We ran transition-state theory on optB88-vdW//r²SCAN+rVV10 on MoCl5 adsorbed on a full inhibitor layer of acetylacetone (enol) (bound by Hacac + OH* → C5H7O2* + H2O; 3.3 per nm²) on a-HfO$_{2}$ with an OH site density of 6.7 sites/nm² (1.19 nm² supercell) (remark: not checked against measurements; an electron may have moved between the precursor and the surface; one patch of a glass that a learned potential made; the adsorbed precursor is ionized, so this holds only at about one per cell; with estimated vibrations) and found that its Arrhenius activation energy of molecular desorption (400 °C) is 0.96 eV, its log10 of the rate constant of molecular desorption in s⁻¹ (250 °C) is 7.0, its log10 of the rate constant of molecular desorption in s⁻¹ (400 °C) is 9.2 and its log10 of the rate constant of molecular desorption in s⁻¹ (550 °C) is 10.4.